Calculated properties

We ran GFN1-xTB (tight binding) on TiSi<sub>3</sub>C<sub>4</sub> (P3m1) and found that its average electron effective mass is 1.37 mₑ.

When NaSbTe<sub>2</sub> (R-3m) (ε_[0001] = +2.4%, uniaxial) is calculated with GLLB-SC, the average electron effective mass is 0.17 mₑ.

When Mg2PtO4 (Imma) (-2.25% uniaxial strain along [001], other dimensions held) is calculated with LDA, the average electron effective mass is 0.74 mₑ.

We ran mBJ on Li<sub>2</sub>HfO<sub>3</sub> (lithium hafnate) (C2/c) and found that its average electron effective mass is 0.88 mₑ.

We ran r2SCAN+D3(BJ) on Al<sub>3</sub>B<sub>5</sub>N<sub>8</sub> (Amm2) (under 4 GPa pressure) and found that its average electron effective mass is 0.57 mₑ.

When Pb<sub>2</sub>ZrSnO<sub>6</sub> (Amm2) is calculated with LAK, the average electron effective mass is 0.34 mₑ.

We ran rev-vdW-DF2 on SrPbTi<sub>2</sub>O<sub>6</sub> (I4mm) and found that its average electron effective mass is 0.66 mₑ.

When cubic hafnium oxide (Fm-3m) is calculated with r2SCAN, the average electron effective mass is 0.85 mₑ.

When PbCd3Se2Te2 (Pm) is calculated with LDA, the average electron effective mass is 0.25 mₑ.

We ran PBE+D3(BJ) on AsPN<sub>2</sub>Br<sub>4</sub> (Cm) and found that its average electron effective mass is 2.95 mₑ.

When SnSi<sub>7</sub>C<sub>8</sub> (Cm) (applied [001]–[010] shear of +3%) is calculated with r2SCAN, the average electron effective mass is 0.35 mₑ.

We ran PBEsol on Ge<sub>3</sub>Si<sub>3</sub>N<sub>8</sub> (P-6) and found that its average electron effective mass is 0.36 mₑ.

When Ge<sub>3</sub>HfTi<sub>2</sub>O<sub>9</sub> (P4mm) is calculated with PBE (remark: doubtful), the average electron effective mass is 0.66 mₑ.

When ScInN<sub>2</sub> (Fd-3m) is calculated with r2SCAN, the average electron effective mass is 0.31 mₑ.

We ran GLLB-SC on Ga<sub>3</sub>Al<sub>2</sub>P<sub>4</sub>As (Cm) ([001] axis strained by +3%, remaining dimensions unchanged) (remark: doubtful) and found that its average electron effective mass is 0.38 mₑ.

When ZnSnN<sub>2</sub> (zinc tin nitride) (R-3m) (same cell size and shape as ZnGeN<sub>2</sub>) is calculated with r2SCAN, the average electron effective mass is 0.30 mₑ.

When h-tungsten trioxide (P6/mmm) is calculated with PBEsol, the average electron effective mass is 0.25 mₑ. In the lab, WO3 (P21/c) shows an electron mass of 0.9 m_e (298 K, approximate value).

We ran PBE on In<sub>2</sub>AlP<sub>2</sub>As (P3m1) (biaxially strained by +3% in the (0001) plane) and found that its average electron effective mass is 0.05 mₑ.

We ran PBEsol on zinc blende aluminum antimonide (ε_[111] = -0.5%, uniaxial) (remark: doubtful: the k-points may have missed a band edge, or a crossing of bands) and found that its average electron effective mass is 0.34 mₑ. In experiments on unstrained AlSb (F-43m), the electron mass is 0.3 m_e (optical).

We ran RPBE on Ga<sub>3</sub>Al<sub>3</sub>P<sub>5</sub>As (P3m1) (biaxially strained by +0.5% in the (0001) plane) and found that its average electron effective mass is 0.17 mₑ.

When hexagonal lanthanum oxide (biaxially strained by +1.5% in the (0001) plane) is calculated with PBEsol, the average electron effective mass is 1.21 mₑ.

When ferroelectric LiNbO3 (R3c) (-1% uniaxial strain along [11-20]) is calculated with PBEsol (remark: doubtful), the average electron effective mass is 1.23 mₑ.

When Hf3ZrO8 (Pmm2) is calculated with WC (remark: doubtful: the result may have an error that comes from the set-up or the analysis), the average electron effective mass is 0.96 mₑ.

When orthorhombic CsPbBr3 (Pnma) (+2% uniaxial strain along [100], other dimensions held) is calculated with r2SCAN, the average electron effective mass is 0.72 mₑ.